Computed values

Calculations on InAl2As3 (Cc) with r²SCAN+rVV10 yield a rms displacement at 298 K (In, a) of 0.102 Å, a rms displacement at 298 K (In, b) of 0.102 Å, a rms displacement at 298 K (In, c) of 0.105 Å, a rms displacement at 298 K (Al, a) of 0.095 Å, a rms displacement at 298 K (Al, b) of 0.095 Å and a rms displacement at 298 K (Al, c) of 0.097 Å.